First-principles data

Task: estimate the r2SCAN result for hexagonal UNiGa (P-62m, hexagonal).
Answer: interband ε2 (3 eV) 17 and interband ε2 (5 eV) 10

Task: estimate the r2SCAN result for W2MoAl (P42/mmc).
Answer: interband ε2 (0.5 eV) 39, interband ε2 (0.75 eV) 49, interband ε2 (1 eV) 36, interband ε2 (1.25 eV) 40, interband ε2 (1.5 eV) 37 and interband ε2 (2 eV) 30

Q: What does r2SCAN give for trigonal Zr2Ni6Ge (P-3m1, trigonal)?
A: The interband ε2 (3 eV) is 15 and the interband ε2 (5 eV) is 8.2.

Q: What does r2SCAN give for orthorhombic Ag6In5Ga (Immm, orthorhombic)?
A: The interband ε2 (0.5 eV) is 62, the interband ε2 (0.75 eV) is 21, the interband ε2 (1 eV) is 14, the interband ε2 (1.25 eV) is 13, the interband ε2 (1.5 eV) is 14 and the interband ε2 (2 eV) is 13.